Y2ZnS4 in Pnma; r2SCAN; total (electronic + ionic) dielectric constant 13.0
ordered Ba1.5Sr1.5BiN in P6_3/mmc; r²SCAN and r²SCAN+rVV10; total (electronic + ionic) dielectric constant 29.2
ordered Ga0.5Al0.5F3 in R-3; r2SCAN; total (electronic + ionic) dielectric constant 5.4
LaY3O6 in C2; r2SCAN; total (electronic + ionic) dielectric constant 14.1